tetragonal RuPd$_{3}$Ge$_{2}$Si$_{2}$ (No. 99), -0.75% equibiaxial strain in (001); GGA-PBEsol; a 3.317 angstrom; length of lattice vector c 10.38 angstrom; volumetric mass density 9.042 g/cc; average nearest-neighbor distance 2.478 angstrom; distance from palladium to the closest atom in its first coordination shell 2.477 angstrom; maximum first-shell Pd–neighbour separation r$_{max}$ 2.955 angstrom
Co4Ag3In3Sn2 (R3m); PET-OMat-S (machine-learned potential) (remark: not the ground state); compression modulus 83 GPa
cubic CuRuFeAl (No. 216); GGA-PBEsol; wavenumber of the lowest-lying optical phonon at the Brillouin zone centre (negative if imaginary) 194.3 1/cm
orthorhombic Zr$_{3}$AlN (No. 63), uniaxial strain ε = +3% along [001]; r2SCAN+D3(BJ); density of states within about 0.2 eV of the Fermi energy 0.513 states/eV per atom; energy difference ΔE with respect to the unstrained lattice 10.19 meV per atom; uniaxial stress (tension positive) 6.272 GPa